Computed values

With r2SCAN, we obtain for substitutional vanadium on the P site in cristobalite-type BPO4 [I-4, #82] (1-in-5 replacement) a substitution energy E_sub of 0.26 eV.

Calculations on the Zn_{Al} defect in C15 CaAl2 (1-in-16 replacement) with PBEsol (remark: doubtful: it includes the strain energy of another functional's geometry) yield a substitution energy E_sub of 0.25 eV.

With PBEsol, we obtain for the Sn_{As} defect in MgCdSi2As4 [I-4, #82] (1-in-20 replacement) a substitution energy E_sub of 1.54 eV.

With r2SCAN, we obtain for the Nb_{Ta} defect in TaSiAs [P4/nmm, #129] (1-in-8 replacement) a substitution energy E_sub of -0.32 eV.

With PBEsol+D3(BJ), we obtain for Ga substituting for Al in InAlP2 [P-4m2] (1 in 8) (remark: doubtful: it includes the strain energy of another functional's geometry) a substitution energy E_sub of 0.38 eV.

Calculations on the B_{Si} defect (next to 3 Si and 1 Sn) in SnSi3 [R3m, #160] (1-in-21 replacement) with MACE-MPA-0 (machine-learned potential) yield a substitution energy E_sub of 1.07 eV.

Calculations on the Ti_{Ga} defect (4-fold site) in GaAlO3 [Cm, #8] (1-in-6 replacement) with r2SCAN (remark: doubtful: it includes the strain energy of another functional's geometry) yield a substitution energy E_sub of -1.42 eV.

With PBEsol, we obtain for the Sb_{Ge} defect (site 1 of 2) in Ge3Sn3N8 [C2, #5] (1-in-6 replacement) a substitution energy E_sub of 2.47 eV.

With PBE, we obtain for the S_{N} defect (next to 3 Al and 1 Ga) in GaAl3N2As2 [R3m, #160] (1-in-8 replacement) (remark: doubtful: it includes the strain energy of another functional's geometry) a substitution energy E_sub of -0.55 eV.

With PET-OMat-S (machine-learned potential), we obtain for the Sr_{La} defect in LaPt5 [P6/mmm, #191] (1-in-6 replacement) a substitution energy E_sub of 1.37 eV.

Calculations on the Ce_{Si} defect (site 1 of 2) in GeSi2N4 [P2_1/m, #11] (1-in-8 replacement) with PBEsol yield a substitution energy E_sub of 2.94 eV.

Calculations on the Ge_{In} defect in InGaPAs [P3m1, #156] (1-in-9 replacement) with PBEsol (remark: doubtful) yield a substitution energy E_sub of 0.81 eV.